Computed values

Co4NiSi10 in R-3m by PBEsol => ΔEf -0.58 eV atom⁻¹
GeSi2N4 in Cc, No. 9 by PBEsol (remark: doubtful: it includes the strain energy of another functional's geometry) => ΔEf -0.83 eV atom⁻¹